Calculated properties

Task: estimate the Hartree-Fock result for an Al-for-Ga substitution (site 6 of 6) in Ga6NP2As3 in Pm, #6 (on 1 of 12 sublattice sites).
Answer: calculated largest energy gap near the Fermi level 5.722 eV and calculated E_LUMO − E_HOMO 5.722 eV

Experiment gives undoped ZnO (phase not stated) a band gap of 3.2 eV (near room temperature).
Task: estimate the DFT-PBEsol result for a S-for-O substitution in SOD-ZnO (on 1 of 12 sublattice sites).
Answer: calculated largest energy gap near the Fermi level 0.892 eV and calculated E_LUMO − E_HOMO 0.892 eV